Computed values

The etch step COF2(g) → COF (on 1 Ge) + F (on 1 Ge) (COF2 breaking its C-F bond) on bare Ge(111), with adatoms and rest atoms (2×2) (1.66 nm² cell) was studied in rev-vdW-DF2//r2SCAN+rVV10 (remark: not checked against measurements), where its adsorption energy of the pre-reaction complex (negative if exothermic) equals -0.21 eV and its product energy relative to the separated reactants equals -1.33 eV.
Within RPBE//r2SCAN+rVV10, the etch step (*O)SiF3 + H(g) → *O• + SiHF3(g) (H• breaking the last Si-O back bond, from the Si side; once the site has reacted with 2 HF) on non-crystalline SiO2 with 4.1 F atoms per square nanometre (at a site where one Si atom starts bonded to F at 1.56, F at 1.57, F at 1.57, O at 1.60 Å, 1.45 nm² cell) (remark: not checked against measurements; one patch of a glass that a learned potential made; one site of one small amorphous model; the surface is metastable, as it has a lower form) is found to have an adsorption energy of the unreacted molecule (negative = exothermic) of 0.11 eV.
Within r2SCAN+rVV10, the etch step (*N)2(*NH)SiF + HF(g) → (*N)(*NH)SiF2 + *NH (HF breaking the Si-N back bond (to *N)) on β-Si3N4(0001) with 6.0 OH and 6.0 NH per nm² (1.50 nm² cell) (remark: not checked against measurements; the surface is metastable, as it has a lower form) is found to have an adsorption energy of the pre-reaction complex (negative if exothermic) of -0.63 eV.
The etch step F2(g) → F (on a further Si and its neighbour Si) + F (on the site's own Si), with the surface's Si-Si parted (the first reaction of F2 near the Si-Si chain bond of (*Si)(*SiH)SiF2; once the site has reacted with 1 HF) on (110)-oriented silicon in which every top surface atom carries one H atom (1.25 nm² cell) was studied in r2SCAN+rVV10 (remark: not checked against measurements), where its adsorption energy of the pre-reaction complex (negative if exothermic) equals -0.12 eV and its product energy relative to the separated reactants equals -6.27 eV.
The ligand transfer F* + Zn(CH3)2 → CH3* + ZnF(CH3), which hands CH3 to a top Al atom (originally bonded to 2 O and 2 F) on non-crystalline Al2O3 with 7.2 F atoms per square nanometre (1.11 nm² cell) was studied in rev-vdW-DF2//r2SCAN+rVV10 (remark: not checked against measurements; one patch of a glass that a learned potential made; the surface is metastable, as it has a lower form), where its adsorption energy of the unreacted molecule (negative = exothermic) equals -0.44 eV, its overall reaction energy, separated reactants to separated products equals 0.66 eV, its reaction energy with products still adsorbed, relative to the separated reactants equals -0.76 eV and its energy change on desorption of the gaseous product equals 1.42 eV.